r²SCAN+U gives triclinic Sr5Ti5O13 (P-1) a bulk modulus of 135 GPa.

r2SCAN predicts that rhombohedral Ba3Rh(BO3)3 (R-3) has a bulk modulus of 96 GPa.